When ThBC in P4<sub>1</sub>22 is calculated with r2SCAN meta-GGA, the interband ε2 (0.5 eV) is 58, the interband ε2 (0.75 eV) is 26, the interband ε2 (1 eV) is 20, the interband ε2 (1.25 eV) is 15, the interband ε2 (1.5 eV) is 15 and the interband ε2 (2 eV) is 12.

We ran r2SCAN meta-GGA on ordered RhIn<sub>0.25</sub>Ga<sub>0.75</sub> in I4/mmm and found that its resistivity times mean free path along worst axis is 18.0 ×10⁻¹⁶ Ω m².

We ran r2SCAN meta-GGA on Y<sub>3</sub>Ni<sub>2</sub>Ga<sub>7</sub> in Cmmm and found that its states at the Fermi level is 0.44 per eV per atom.

We ran r2SCAN meta-GGA on Ca<sub>4</sub>Ni in Pm-3m and found that its absorption of a small sphere in water (400 to 700 nm) is 46 μm²/μm³ and its absorption of a small sphere in water (700 to 1350 nm) is 6.3 μm²/μm³.

We ran r2SCAN meta-GGA on ScTi2 in P-62m and found that its formation energy is 0.08 eV per atom.

We ran r2SCAN+U on Tl<sub>3</sub>MnV<sub>2</sub>F<sub>9</sub> in P-3m1 and found that its mean Bader basin volume (Tl) is 25.2 Å³, its mean Bader basin volume (Mn) is 9.6 Å³, its mean Bader basin volume (V) is 10.0 Å³ and its mean Bader basin volume (F) is 13.1 Å³.

When Sc<sub>4</sub>Ru<sub>3</sub>Ir in I4/mmm is calculated with r2SCAN meta-GGA, the permittivity at 633 nm (ε1) is 4.2 and the permittivity at 633 nm (ε2) is 10.

When Sr<sub>4</sub>As in Pm-3m is calculated with r2SCAN+rVV10, the interband ε2 (3 eV) is 4.6 and the interband ε2 (5 eV) is 2.1.

When Ce<sub>3</sub>ThPu<sub>2</sub>N<sub>6</sub> in C2/m is calculated with r2SCAN meta-GGA, the nearest neighbours (Pu–N) is 2.51 Å, the nearest neighbours (Ce–N) is 2.52 Å and the nearest neighbours (Th–N) is 2.53 Å.

When MgZrAu<sub>4</sub> in C2/m is calculated with r2SCAN meta-GGA, the mean Bader basin volume (Mg) is 5.7 Å³, the mean Bader basin volume (Zr) is 12.9 Å³ and the mean Bader basin volume (Au) is 22.7 Å³.

When NiRh4ZnIn2 in P4/mmm is calculated with r2SCAN meta-GGA, the field gradient Vzz (Ni) is 2.05 ×10²¹ V/m², the field gradient's asymmetry (Ni) is 0.00, the quadrupole coupling size (Ni) is 8.02 MHz, the highest NQR line (Ni) is 4.01 MHz, the field gradient Vzz (Rh) is 1.43 ×10²¹ V/m² and the field gradient's asymmetry (Rh) is 0.47.

When ordered Zr<sub>0.5</sub>Ti<sub>0.5</sub>RhSb in Pm is calculated with r2SCAN meta-GGA, the distance to the next valence band is 0.00 eV.

When LaZnPO (P4/nmm) is measured, the band gap is 1.5 eV (approximate). When LaZnPO in P4/nmm is calculated with GW (G₀W₀@r2SCAN), the calculated band gap is 1.67 eV.

We ran r2SCAN meta-GGA on MnAuAl in P6<sub>3</sub>/mmc and found that its sizes of spin moments (with spin-orbit coupling, Mn) is 4.01 μB.

When CsZnF<sub>4</sub> in C2/c is calculated with r2SCAN meta-GGA, the field gradient Vzz (Cs) is -0.98 ×10²¹ V/m², the field gradient's asymmetry (Cs) is 0.35, the quadrupole coupling size (Cs) is 0.082 MHz, the highest NQR line (Cs) is 0.017 MHz, the field gradient Vzz (Zn) is -2.45 ×10²¹ V/m² and the field gradient's asymmetry (Zn) is 0.56.

When CrRh<sub>6</sub>Ir<sub>2</sub> in C2/m is calculated with r2SCAN meta-GGA, the formation energy is -0.07 eV per atom.

When Ca8MgCu2 in C2/m is calculated with r2SCAN meta-GGA, the volume is 33.3 Å³ per atom.

We ran r2SCAN+rVV10 on Rb2LiGaSb2 in Ibam and found that its electron density of states mass is 2.5 m_e, its effective density of conduction states at 300 K is 9.7e+19 per cm³, its distance to the next conduction band is 0.00 eV, its hole mass is 0.67 m_e, its hole density of states mass is 1.1 m_e and its effective density of valence states at 300 K is 3.1e+19 per cm³.

When ZnMn<sub>2</sub>SnO<sub>6</sub> in R3 is calculated with HSE06 hybrid DFT, the calculated band gap is 1.52 eV.

When BaLaSb<sub>2</sub>S<sub>6</sub> in P2<sub>1</sub>/c is calculated with r2SCAN+rVV10, the hole mass (at 6° from a) is 1.2 m_e, the hole mass (at 6° from the normal to the ab plane) is 2.5 m_e and the hole mass (along b) is 3.8 m_e.

We ran r2SCAN meta-GGA on D022 VPt<sub>3</sub> and found that its sizes of spin moments (with spin-orbit coupling, V) is 1.36 μB.

When K<sub>4</sub>CaCe<sub>3</sub>S<sub>8</sub> in R-3m is calculated with r2SCAN+rVV10, the electrons per atom (filled shells, K 3p) is 6.0, the band centre from the Fermi level (filled shells, K 3p) is -13.89 eV, the electrons per atom (filled shells, Ce 5d) is 1.9, the electrons per atom (filled shells, Ce 4f) is 1.1, the band centre from the Fermi level (filled shells, Ce 4f) is -0.74 eV and the electrons per atom (filled shells, S 3p) is 4.9.

We ran r2SCAN meta-GGA on Mg<sub>5</sub>AgSn<sub>4</sub> in P4/mmm and found that its volume is 22.4 Å³ per atom.

We ran r2SCAN meta-GGA on Au<sub>3</sub>Sb in Pmmn and found that its formation energy is 0.07 eV per atom.